With DFT (r2SCAN), we obtain for Fe on Si's site in Si2N2O (Cmc21) (net spin 5 μB at charge -1 and 4 μB at charge -2) (remark: this method missed its lab check) a transition level above valence band (-1/-2) of 4.27 eV and a transition level below conduction band (-1/-2) of 1.36 eV.
With r2SCAN ΔSCF, we obtain for Al on Y's site next to Hf on Y's site in cubic Y2O3 (Ia-3) (charge -1, on the Y site with 6 O at 2.25 to 2.33 Å and the Y site with 6 O at 2.28 Å, atom: O with 1 Hf at 1.97 Å and 2 Y at 2.20 to 2.29 Å, 2.0 Å from the defect) (remark: such values missed their lab check) a core-level O 1s binding-energy shift (relative to the perfect crystal) of -0.73 eV, an initial-state part of the O 1s shift (relative to the perfect crystal) of -0.58 eV and a final-state (screening) part of the O 1s shift (relative to the perfect crystal) of -0.15 eV.